First-principles data

Bi2Sb2SeSTe4, sheet by RPBE+D3 (remark: doubtful) => electron affinity 4.82 eV
(0001)-oriented rhombohedral InCu₃O₂ surface [R-3m], 9.7 Å film by r²SCAN => electron affinity 4.41 eV